Within DFT-PBEsol, MgSi₁₁C₁₁ [P3m1] is found to have a shear modulus of elasticity of 172 GPa and a Young's modulus of elasticity of 402 GPa.
Mo₃O₈ [Cmmm] was studied in DFT-r2SCAN, where its shear modulus of elasticity equals 91 GPa and its Young's modulus of elasticity equals 238 GPa.
Within r2SCAN+rVV10, Ni₃Mo₅Si₆N₁₂F₁₂ [Pm] is found to have a shear modulus of elasticity of 50 GPa and a Young's modulus of elasticity of 126 GPa.
BiZrO4 [P-1] was studied in DFT-r2SCAN, where its shear modulus of elasticity equals 43 GPa and its Young's modulus of elasticity equals 114 GPa.
Within r2SCAN+D4, C2H6B2F2 [P-1] is found to have a shear modulus of elasticity of 4 GPa and a Young's modulus of elasticity of 11 GPa.
Within DFT-r2SCAN, Zr₄Ru₇As₆ [Im3̄m] is found to have a shear modulus of elasticity of 95 GPa and a Young's modulus of elasticity of 246 GPa.
Ti2N2ICl [Pmma] was studied in r2SCAN+rVV10, where its shear modulus of elasticity equals 18 GPa and its Young's modulus of elasticity equals 45 GPa.
Within r2SCAN+U, CsCuO [Pnma] is found to have a shear modulus of elasticity of 8 GPa and a Young's modulus of elasticity of 23 GPa.